lead carbide Pb$_{2}$C [#119] by DFT-LDA => V/N 22.9 Å^3/atom
As2 O8 Pt1 Sr1 [#12], with the lattice vectors of BaPtAs$_{2}$O$_{8}$ by HSE => calculated E$_{g}$ (direct) 3.401 eV
As4 Ge1 Hg2 Si1 [#82], -1% axial strain in the [001] direction by r²SCAN => mean transverse normal strain 0.358 %
Nb2VZn [P4/mmm] by r²SCAN => mass per unit volume 7.919 g/cm³, average nearest-neighbor distance ⟨d$_{NN}$⟩ 2.731 Å, lattice constant a 3.246 Å, unit-cell edge length c 6.012 Å, average distance from the V site to its 14 nearest neighbors 2.910 Å